First-principles data

At the LAK on r2SCAN geometries level, an O atom (bonded to 2 In and 1 Ga; 1.78 Å from the defect) at interstitial H (charge +1; as a hydroxyl; nearest metals In at 2.4 Å, In at 2.5 Å, Ga at 2.6 Å, In at 2.8 Å and In at 3.0 Å) in amorphous InGaZnO_x (In/Ga/Zn molar ratio 2/1/1) (remark: such values missed their lab check; a learned potential made the glass; the sign means little, as η is near 1) shows a nuclear quadrupole coupling constant C_Q of ¹⁷O of -3.22 MHz.